First-principles data

- gaseous IrH(PF3)4⁺, doublet, cation of: hydridotetrakis(trifluorophosphine)iridium: ωB97X-D3(BJ) zero-point energy 1.456 eV
- InGaZnO4 (P2/m), Li on Zn's site next to a vacancy of O, with its cations ordered, on the O site with 3 In + 1 Zn neighbours at a mean 2.12 Å, net spin 1 μB at charge 0 and 0 μB at charge -1: DD-r²SCAN (remark: one charge is never the lowest (negative U)) (-1/0) acceptor level above the valence band 3.51 eV, (-1/0) acceptor level below the conduction band 0.57 eV